| Compound | Space group | Method | Theoretical bandgap energy [eV] |
|---|---|---|---|
| KAg2SbS3 | P-1 | revPBE+D3 | 1.53 |